Simulation summary

With r²SCAN, we obtain for PdP2 [C2/c, monoclinic] (evaluated at temperature T = 600 K) an ω at 50% κ_ph accumulation of 66 cm⁻¹ and an ω at 90% κ_ph accumulation of 157 cm⁻¹.